According to MEAM (force field), the Fe₃Co₂Ni (010) surface (Cmmm) (11.7 Å film) has a surface energy of 2.3 J/m2.

At the DFT (PBEsol) level, a 2D sheet of ordered In₀.₅Ga₀.₅S (remark: doubtful) shows an electron affinity of 4.5 eV.

According to DFT-LDA, ZnCdAl₄O₈ (F4̄3m) (remark: doubtful) has a hole mass (harmonic mean over directions) of 0.898 m_e.

According to PBEsol+SOC, a thin film exposing the (0001) face of zinc metal (about 7 Å thick, with Ga for the outermost Zn) has a work function of 3.8 eV.

At the PET-MAD-S 1.6 (machine-learned potential) level, SnPbF₄ (P4/mmm) shows a bulk modulus of 76 GPa.

At the DFT (PBE) level, ordered Ge₀.₁₂₅Si₀.₈₇₅ (Pm) shows a density of 2.675 g/cm³, a mean distance to the nearest neighbour of 2.376 Å, a lattice constant a of 7.789 Å, a lattice constant b of 3.895 Å, a lattice constant c of 11.68 Å and a β of the conventional cell of 109.5 °.

According to DFT (PBEsol), the neutral Cu vacancy (V_Cu) in CoCu₂Al₃ (P4/mmm) (24-atom cell) has a mean outward shift of the defect site's first shell of neighbours of -0.040 Å and a largest shift of a host atom of 0.084 Å.

At the r2SCAN+rVV10 level, the Co₂NiSi₆ (100) surface (I4/mmm) (5.6 Å film) shows a work function of 4.9 eV.

At the DFT (PBE) level, a Bi-for-Hg substitution (Bi_Hg) in CdHgZn₂Se₂S₂ (Pm) (1 in 4) shows a computed widest gap near the Fermi level of 0.895 eV and a computed gap between filled and empty levels of 0.000 eV.

At the HSE06@PBE level, the hafnium dioxide (100) surface (P4₂/nmc) (3.6 Å film) shows a computed band gap of 5.6 eV. Experiment gives bulk HfO2 (phase not stated) a band gap of 5.6 eV.

At the r2SCAN+rVV10 level, MnCrAl₂O₄Cl₄ (Fmm2) shows a mean electron effective mass of 1.01 m_e.

At the HSE06+D4 level, the Hg₂ZnS₂Se (112̄0) surface (P3m1) (8.3 Å film) shows a computed band gap of 1.8 eV.

At the rVV10 level, a S-for-Te substitution (S_Te) (next to 3 Sb) in ScGe₂SbTe₅ (P3m1) (1 in 20) shows a lattice constant a of 4.264 Å, a lattice constant c of 17.25 Å, a mean distance from the doped site to its 3 nearest neighbours of 2.707 Å and a change in volume per atom of -1.102 %.

At the DFT (PBE) level, the (100) surface of α-cristobalite GeO2 (P41212) (5.0 Å film) shows an electron affinity of 5.0 eV.

At the HSE03 level, a 2D sheet of yttrium sesquiselenide (R3̄m) (3 layers) shows an electron affinity of 4.6 eV.

According to r2SCAN meta-GGA, SnGeSi6O16 (Fmmm) has a computed band gap of 4.1 eV.

At the DFT (PBEsol) level, the alpha-quartz silicon dioxide (0001) surface (P3₂21) (10.9 Å film) shows an electron affinity of 4.6 eV. Experiment gives SiO2 (amorphous) an electron affinity of 0.9 eV (300 K, approximate).

At the HSE06 hybrid DFT level, a 2D sheet of platinum(IV) sulfide (P3̄m1) (4 layers) shows an ionization energy of 5.7 eV.

According to DFT (PBEsol), a thin film exposing the (010) face of ZrNi (about 15 Å thick, with Hf for the outermost Zr) has a density of states within about 0.2 eV of the Fermi level of 0.844 states/eV per atom.

At the r2SCAN meta-GGA level, the neutral C vacancy (V_C) (site 2 of 4) in NbSi₃C₄ (P3m1) (32-atom cell) shows a mean outward shift of the defect site's first shell of neighbours of 0.197 Å and a largest shift of a host atom of 0.604 Å.

At the rev-vdW-DF2 level, SnBiSbTe₄ (R3m) (remark: doubtful: the gap is so narrow that the bands may be inverted) shows a hole mass (harmonic mean over directions) of 0.066 m_e.

At the DFT-LDA level, a sheet of MgZnCl4 (C2/m) (1 layer) shows an ionization energy of 8.1 eV.

At the HSE06 hybrid DFT level, the Al₃Sb₂P (100) surface (Cmc2₁) (12.5 Å film) shows a computed smallest direct gap of 1.931 eV.

According to PET-OMat-S (machine-learned potential), ZrWGa₆ (C2/m) has a bulk modulus of 111 GPa.